[r2SCAN meta-GGA] TaNb14Rh (Cmmm): reflectivity at 450 nm = 57 %, reflectivity at 550 nm = 61 %, reflectivity at 633 nm = 64 %, reflectivity at 650 nm = 64 %
[r2SCAN meta-GGA] Ti4InSbN2 (P-6m2): C_abs/V of a small sphere in water (400–700 nm) = 17 μm²/μm³, C_abs/V of a small sphere in water (700–1350 nm) = 4.8 μm²/μm³
[r2SCAN+rVV10] AlH5 (P2/m): electron effective mass m* (in-plane) = 0.28 m_e, electron DOS effective mass = 0.91 m_e, electron effective density of states (Nc) at 300 K = 2.2e+19 per cm³, energy separation between the two lowest conduction bands = 2.48 eV, hole effective mass mh* = 0.78 m_e, in-plane hole effective mass = 0.53 m_e
[r2SCAN meta-GGA] Ba3Sr2Ca2In4 (P-3m1): mean atomic volume = 40 Å³/atom